Computed values

At the RPBE//rev-vdW-DF2 level, the dissociation of adsorbed MoO₂(NH) into adsorbed MoO₂N and H on Mo/N-terminated β-Mo₂N(001) shows an activation barrier relative to the adsorbed reactant of 1.28 eV. According to optB88-vdW//rev-vdW-DF2, MoOBr₃* → MoBr₃* + O* on the Si-terminated tetragonal MoSi₂(112) surface (remark: the same calculation in rev-vdW-DF2 missed its lab check; the saddle has no imaginary mode on a rigid slab; the saddle is mainly another motion than the bond's breaking; further bonds break past the saddle) has an activation barrier relative to the adsorbed reactant of 0.14 eV. According to r²SCAN+rVV10//rev-vdW-DF2, the reaction Ti(CH3CH(CH3)OH)(CH3CH(CH3)O)(NH)* → Ti(CH3CH(CH3)O)(NH)* + CH3CH(CH3)OH* on N/Ti-terminated TiN(100) (remark: the same calculation in rev-vdW-DF2 missed its lab check) has an activation barrier relative to the adsorbed reactant of 0.27 eV. According to rev-vdW-DF2, the reaction Al(CH3)(Cp)* → Al(Cp)* + CH3* on Al/Ni-terminated NiAl(110) (remark: this method missed its lab check) has an activation barrier relative to the adsorbed reactant of 0.30 eV. According to r²SCAN+rVV10//rev-vdW-DF2, CH₃CHCH* → CH₃CCH* + H* on the Al-terminated Al₃Ta(110) surface (remark: the same calculation in rev-vdW-DF2 missed its lab check) has an activation barrier relative to the adsorbed reactant of 1.12 eV. At the RPBE//rev-vdW-DF2 level, CHNCHC(a) → CCHNC(a) + H(a) on CoSi(100)-Co/Si shows an activation barrier relative to the adsorbed reactant of 0.87 eV. According to r²SCAN+rVV10//rev-vdW-DF2, the reaction RhCp(CO)2* → Rh(cyclo[CCHCHCHCH])(CO)2* + H* on Rh(111) precovered with 12.7 H per nm² (1.57 nm² cell) (remark: the same calculation in rev-vdW-DF2 missed its lab check on clean surfaces' barriers; the slab's lower magnetic state isn't used) has an activation barrier relative to the adsorbed reactant of 1.28 eV, an apparent activation barrier, referenced to the gas-phase reactant of -1.75 eV and a ΔΔE_TS (covered − clean, each vs. gas phase) of 1.45 eV. At the r²SCAN+rVV10//rev-vdW-DF2 level, the reaction SiHF3* → SiF3* + H* on Si-terminated C54-TiSi2(111) (remark: the same calculation in rev-vdW-DF2 missed its lab check; a pose with a barely broken bond is lower; DFT didn't follow the whole path) shows an activation barrier relative to the adsorbed reactant of 0.21 eV. According to rev-vdW-DF2, the reaction SiH3F* → SiH2F* + H* on Si-terminated Mo5Si3(110) (remark: this method missed its lab check; the barrier may be too low, as DFT didn't follow the whole path; it probably has a faster way to split) has an activation barrier relative to the adsorbed reactant of 0.03 eV and an apparent activation barrier, referenced to the gas-phase reactant of -1.22 eV. At the optB88-vdW//rev-vdW-DF2 level, the reaction Ru(Me-amd)* → Ru(CH3NC(CH2)NCH3)* + H* on Ru(10-11) (Me-amd: N,N'-dimethylacetamidinate) (remark: the same calculation in rev-vdW-DF2 missed its lab check) shows an activation barrier relative to the adsorbed reactant of 0.43 eV. At the optB88-vdW//rev-vdW-DF2 level, the H-transfer step from adsorbed CH₂C(O)O to the Ir(211) surface, CH₂C(O)O* → CHC(O)O* + H* (remark: the same calculation in rev-vdW-DF2 missed its lab check) shows an activation barrier relative to the adsorbed reactant of 0.76 eV. At the RPBE//rev-vdW-DF2 level, CH₃N(a) → CH₂N(a) + H(a) on IrAl(110)-Al/Ir shows an activation barrier relative to the adsorbed reactant of 0.89 eV.